## tetragonal Fe₂CaSi₂ [#139]
HSE06 results
theoretical VBM–CBM gap: 0.00 eV

## tetragonal Cr₂CaSrO₈ (100) [#119], t_film = 7.4 Å
PBEsol+U results
ionization potential (IP): 7.15 eV